First-principles data

ωB97M-V//ωB97X-D3(BJ) predicts that gaseous TaF5(SMe2) (name: (dimethyl sulfide)pentafluorotantalum) (remark: not checked against measurements) has a vertical ionization potential of 10.61 eV, an adiabatic ionization energy (cation is a weakly bound complex of fragments) of 9.23 eV, an adiabatic EA of 0.74 eV and an anion VDE of 1.48 eV. r2SCAN+rVV10 gives a free-standing ZrO2 slab (parent phase: polar orthorhombic Pca21, orientation: (001), cation layers: 6) (P ∥ c, NH2⁻(ads) on the P+ face and H⁺(ads) on the P− face, 1 of each per 27 Å² cell) (remark: not checked against measurements) an ECoN in cation layer 1 (numbered from the positive face of the polarization) of 5.4, an ECoN in cation layer 2 (numbered from the positive face of the polarization) of 6.8, an ECoN in cation layer 3 (numbered from the positive face of the polarization) of 6.7, an ECoN in cation layer 4 (numbered from the positive face of the polarization) of 6.8, an ECoN in cation layer 5 (numbered from the positive face of the polarization) of 6.6 and an ECoN in cation layer 6 (numbered from the positive face of the polarization) of 5.7.